| Formula | System | Theory | Remark | Result |
|---|---|---|---|---|
| N occupying the oxygen site in amorphous 3:2:1 In-Ga-Zn oxide | O site coordinated by one Ga (1.88 Å), one Zn (1.98 Å) and two In (2.36, 2.58 Å) in the pristine host | r2SCAN | a learned potential made the glass; not checked against measurements, and a related check on crystals missed; a single hole may be bound too weakly; one site in one model | effective correlation energy U_eff -0.01 eV |
| HCl adsorbed on Si(100)-(2×1), with one OH and one H on each dimer, and every OH on the same side of the row | coverage 0.85 per nm², intact | RPA@PBEsol//r2SCAN+rVV10 | not checked against measurements | adsorption energy (negative if bound) -0.34 eV |